Simulation summary

orthorhombic BiLaO3 (space group Pnma) | r2SCAN | volume: 16.0 Å³ per atom
monoclinic F39K35 (space group P2/m), spin-restricted | r2SCAN+rVV10 | volume: 19.4 Å³ per atom
trigonal Cu2I2PtTe2 (space group P-3m1) | r2SCAN+rVV10 | volume: 26.7 Å³ per atom
ZrTa6Se2S (space group P4/nmm) | PBE | volume: 19.9 Å³ per atom